Simulation summary

| Formula | Symmetry | Case | Method | Remark | Trap level Et − Ev (1+/2+) [eV] | Trap depth Ec − Et (1+/2+) [eV] |
|---|---|---|---|---|---|---|
| InGaZnO4 | P2/m | W on In's site next to interstitial O, with its cations ordered, on the In site with 6 O neighbours at a mean 2.19 Å, net spin 1 μB at charge +2 and 0 μB at charge +1, in a metastable form at charge +2 | HSE06 | one charge is never the lowest (negative U) | 0.51 | 2.51 |